DFT results

Q: What does hybrid DFT (HSE06) give for Ti4TaRu5(110) in P4/mmm (4.3 Å slab) (remark: doubtful: it includes the strain energy of another functional's geometry)?
A: The specific surface energy is 2.68 J/m².

Task: estimate the hybrid DFT (HSE06) result for the (10-10) surface of La6GaSn2 in P-62m (21.2 Å film) (remark: doubtful: it includes the strain energy of another functional's geometry).
Answer: specific surface energy 0.87 J/m²

Task: estimate the HISS result for Sr2NiCu(11-20) in R3m (6.2 Å slab) (remark: doubtful: it includes the strain energy of another functional's geometry).
Answer: specific surface energy 0.65 J/m²

Q: What does DFT (LDA) give for Ca2AuN(110) in Cmcm (3.4 Å slab) (remark: doubtful: it includes the strain energy of another functional's geometry)?
A: The specific surface energy is 0.98 J/m².

Q: What does DFT (r2SCAN) give for TaMn2Ge(110) in Fm-3m (6.2 Å slab)?
A: The specific surface energy is 1.55 J/m².

Task: estimate the vdW-DF-C09 result for La2Pd6Al(0001) in R-3m (5.8 Å slab) (remark: doubtful: it includes the strain energy of another functional's geometry).
Answer: specific surface energy 1.33 J/m²

Q: What does DFT (LDA) give for the (010) surface of TaIr5 in Cmmm (5.8 Å film)?
A: The specific surface energy is 3.55 J/m².

Q: What does DFT-PBEsol give for TiNbMo4Ru2(10-10) in R-3m (6.4 Å slab)?
A: The specific surface energy is 2.89 J/m².

Task: estimate the CHGNet 0.3.0 (machine-learned potential) result for the (10-10) surface of ScPd2In2 in P-3m1 (11.8 Å film).
Answer: specific surface energy 0.67 J/m²

Task: estimate the hybrid DFT (HSE06) result for ScRuPtSn(100) in I-4m2 (4.3 Å slab) (remark: doubtful: it includes the strain energy of another functional's geometry).
Answer: specific surface energy 1.55 J/m²

Task: estimate the PET-OMAD-S (machine-learned potential) result for ZnIn2GeN4(100) in I-42m (4.8 Å slab).
Answer: specific surface energy 2.40 J/m²

Task: estimate the mBEEF result for Cd2HgTe3(010) in Cc (20.7 Å slab) (remark: doubtful: it includes the strain energy of another functional's geometry).
Answer: specific surface energy 0.17 J/m²

Task: estimate the BLYP result for HfPdSb(010) in Pnma (8.7 Å slab) (remark: doubtful: it includes the strain energy of another functional's geometry).
Answer: specific surface energy 0.56 J/m²

Q: What does TM give for Au2Ag8In(110) in C2/m (7.9 Å slab) (remark: doubtful: it includes the strain energy of another functional's geometry)?
A: The specific surface energy is 1.36 J/m².

Task: estimate the DFT (r2SCAN) result for MgCu2O3(010) in Pmmn (14.0 Å slab) (remark: doubtful: it includes the strain energy of another functional's geometry).
Answer: specific surface energy 1.48 J/m²

Q: What does DFT (r2SCAN) give for Co5Pt6Cu(010) in Cmmm (5.7 Å slab)?
A: The specific surface energy is 2.16 J/m².

Task: estimate the optB88-vdW result for the (100) surface of Ti3Ga in Pmmn (9.2 Å film) (remark: doubtful: it includes the strain energy of another functional's geometry).
Answer: specific surface energy 2.04 J/m²

Q: What does DFT (r2SCAN) give for the (10-10) surface of BaMg2FeH8 in P-3m1 (7.8 Å film)?
A: The specific surface energy is 0.51 J/m².

Q: What does DFT-PBEsol give for CaCu2Al2(100) in P4/nmm (8.3 Å slab)?
A: The specific surface energy is 1.17 J/m².

Task: estimate the PET-OMat-S (machine-learned potential) result for ZrZn3(0001) in P63/mmc (10.8 Å slab).
Answer: specific surface energy 1.36 J/m²

Q: What does WC give for the (010) facet of Y2Se3 (yttrium sesquiselenide) in C2/c (6.0 Å slab) (remark: doubtful: it includes the strain energy of another functional's geometry)?
A: The specific surface energy is 0.52 J/m².

Q: What does hybrid DFT (HSE06) give for Ti4SnC2P(11-20) in P-6m2 (6.3 Å slab) (remark: doubtful: it includes the strain energy of another functional's geometry)?
A: The specific surface energy is 2.37 J/m².

Task: estimate the MACE-MPA-0 (machine-learned potential) result for BaPdNiGa(11-20) in R3m (8.6 Å slab).
Answer: specific surface energy 0.76 J/m²

Task: estimate the r2SCAN+rVV10 result for WCo2Pt(100) in I-4m2 (9.1 Å slab) (remark: doubtful: it includes the strain energy of another functional's geometry).
Answer: specific surface energy 3.30 J/m²